DFT results

[r²SCAN+rVV10] dimerized Ge(100)-(2×1) surface saturated with one H atom per dimer atom, reaction MoF6 → MoF5* + F*, surface cell area 1.28 nm² (remark: not checked against measurements): reaction energy (from the separated reactants to the adsorbed products) = 0.65 eV
[transition-state theory on r²SCAN+rVV10] clean Mo(110), reaction [C6H13S]* + MoO2Cl2 → Cl* + [C6H13S]MoO2Cl* at a full inhibitor layer of hexanethiol (bound by HexSH → C6H13S* + ½ H2; 5.9 per nm²), at a gas pressure of 10 Pa, in a 1.54 nm² simulation cell (remark: not checked against measurements; from a constrained structure, not a true saddle; other bonds change too; the top may be a constrained point on the way into the layer; with estimated vibrations): log10 of the net rate per site in s⁻¹, ignoring competing reactions (250 °C) = -16.4, log10 of the net rate per site in s⁻¹, ignoring competing reactions (400 °C) = -12.9, log10 of the net rate per site in s⁻¹, ignoring competing reactions (550 °C) = -10.6
[transition-state theory on HSE06-D3(BJ)//r²SCAN+rVV10] hydroxylated w-ZnO(0001) with 5.6 bridging OH nm⁻², reaction HfCl4 → HfCl3* + Cl* at a full inhibitor layer of (dimethylamino)trimethylsilane (bound by SiMe3(NMe2) + H* → SiC3H9* + C2H7N; 2.8 per nm²), less one molecule per cell,, at a gas pressure of 10 Pa, in a 1.44 nm² simulation cell (remark: not checked against measurements; the polar slab has an unscreened field; the product can fall back, so it assumes a further step that takes 1 s; with estimated vibrations): log10 of the net rate per site in s⁻¹, ignoring competing reactions (150 °C) = -4.9, log10 of the net rate per site in s⁻¹, ignoring competing reactions (250 °C) = -3.8, log10 of the net rate per site in s⁻¹, ignoring competing reactions (350 °C) = -3.1
[transition-state theory on r²SCAN+rVV10] clean Cu(111), reaction Ru(chd)(CO)3 → Ru(CO)3* + chd* (Ru(chd)(CO)3 = tricarbonyl(1,3-cyclohexadiene)ruthenium) at a full inhibitor layer of aniline (bound by aniline → C6H6N* + ½ H2; 5.4 per nm²), at a gas pressure of 10 Pa, in a 1.48 nm² simulation cell (remark: not checked against measurements; a surface atom is drawn up, over an unknown barrier; from a constrained structure, not a true saddle; with estimated vibrations): Arrhenius activation energy of the reaction from the adsorbed state (250 °C) = 3.44 eV, log10 of the prefactor of the reaction from the adsorbed state in s⁻¹ (250 °C) = 14.1, log10 of the rate constant of the reaction from the adsorbed state in s⁻¹ (250 °C) = -19.1, log10 of the reaction probability per collision (250 °C) = -33.8
[rev-vdW-DF2//r²SCAN+rVV10] Si0.5Ge0.5(100)(2×1) at 1 ML H coverage (one H on each dimer atom), reaction Ge-H* + Hf(NEtMe)4 → Ge-Hf(NEtMe)3* + HNEtMe (Hf(NEtMe)4 = tetrakis(ethylmethylamido)hafnium), surface cell area 1.22 nm² (remark: r2SCAN+rVV10 missed its lab check on barriers; crowded by its periodic images; one random arrangement of the alloy): activation barrier (from the adsorbed state) = 0.27 eV, transition-state energy (relative to the separated reactants) = -0.51 eV
[transition-state theory on HSE06-D3(BJ)//r²SCAN+rVV10] hydroxylated rutile SnO2(110), with 4.7 terminal OH and 4.7 bridging OH per nm², tricarbonyl(trimethylenemethane)ruthenium adsorbed, 1.29 nm² cell, gas at 10 Pa (remark: not checked against measurements; sensitive to the slab's thickness): log10 of the equilibrium fractional coverage by the intact molecule, ignoring reactions (250 °C) = -8.0
[optB88-vdW//r²SCAN+rVV10] OH-terminated amorphous Al2O3 (7.2 OH nm⁻²), reaction O-H* + MoO2(acac)2 → O-MoO2(acac)* + Hacac (MoO2(acac)2 = bis(acetylacetonato)dioxomolybdenum) at a full inhibitor layer of aniline (bound by aniline + OH* → C6H6N* + H2O; 4.5 per nm²), less one molecule per cell,, surface cell area 1.11 nm² (remark: not checked against measurements; one patch of a glass that a learned potential made; the slab has a lower form): reaction energy (from the separated reactants to the adsorbed products) = -0.57 eV, reaction energy (from the separated reactants to the separated products) = 0.08 eV
[transition-state theory on rev-vdW-DF2//r²SCAN+rVV10] OH-terminated amorphous HfO2 (6.7 OH nm⁻²), reaction O-H* + Si2H6 → O-SiH2(SiH3)* + H2, at a gas pressure of 10 Pa, in a 1.19 nm² simulation cell (remark: this method missed its lab check on sticking probabilities; one patch of a glass that a learned potential made): Arrhenius activation energy of the reaction from the adsorbed state (250 °C) = 0.66 eV, log10 of the rate constant of the reaction from the adsorbed state in s⁻¹ (250 °C) = 4.4, log10 of the reverse rate constant in s⁻¹ (250 °C) = 3.4, log10 of the reaction probability per collision (250 °C) = -7.0
[rev-vdW-DF2//r²SCAN+rVV10] bare Ru(0001), reaction Ru(EtCp)2 → C14H17Ru* + H* (by C-H scission; Ru(EtCp)2 = bis(ethylcyclopentadienyl)ruthenium) at a full inhibitor layer of (3-aminopropyl)triethoxysilane (bound by APTES → SiC9H22NO3* + ½ H2; 1.3 per nm²), less one molecule per cell,, 1.57 nm² cell (remark: not checked against measurements; a higher saddle may lie on the way): transition-state energy (relative to the separated reactants) = -1.17 eV, activation barrier (from the adsorbed state) = 0.24 eV, shift of the transition-state energy by the inhibitor (inhibited less uninhibited surface, each at its best site) = 0.66 eV
[transition-state theory on ωB97M-V//r²SCAN+rVV10] methylated amorphous SiO2 (a model of SiOCH), with 2.8 Si-CH3 and 1.4 OH per nm², carrying the product of Mo(CO)6 → Mo(CO)5* + CO, reaction Mo(CO)5* + H2 → Mo(CO)4(H2)* + CO, at a gas pressure of 10 Pa, in a 1.45 nm² simulation cell (remark: not checked against measurements; one patch of a glass that a learned potential made; the ligand could probably leave far faster unaided; the slab may have a lower form): log10 of the net rate per site in s⁻¹, ignoring competing reactions (150 °C) = -7.8, log10 of the net rate per site in s⁻¹, ignoring competing reactions (250 °C) = -5.0, log10 of the net rate per site in s⁻¹, ignoring competing reactions (350 °C) = -3.1, log10 of the net rate per site in s⁻¹, ignoring competing reactions (450 °C) = -1.7
[transition-state theory on r²SCAN+rVV10] bare TiN(100) surface, reaction [C6H5S]* + MoCl5 → Cl* + [C6H5S]MoCl4* at a full inhibitor layer of benzenethiol (bound by PhSH → C6H5S* + ½ H2; 2.8 per nm²), at a gas pressure of 10 Pa, in a 1.78 nm² simulation cell (remark: not checked against measurements; from a constrained structure, not a true saddle; in the adsorbed product the ligand only bridges to the surface; no saddle was found; the product can fall back, so it assumes a further step that takes 1 s; with estimated vibrations): log10 of the net rate per site in s⁻¹, ignoring competing reactions (250 °C) = -1.3, log10 of the net rate per site in s⁻¹, ignoring competing reactions (400 °C) = -0.9, log10 of the net rate per site in s⁻¹, ignoring competing reactions (550 °C) = -0.6
[optB88-vdW//r²SCAN+rVV10] clean Ir(111), bis(ethylcyclopentadienyl)ruthenium adsorbed on a full inhibitor layer of (dimethylamino)trimethylsilane (bound by SiMe3(NMe2) → SiC5H14N* + ½ H2; 1.9 per nm²), less one molecule per cell,, surface cell area 1.59 nm² (remark: not checked against measurements): molecular adsorption energy (negative if bound) = -1.44 eV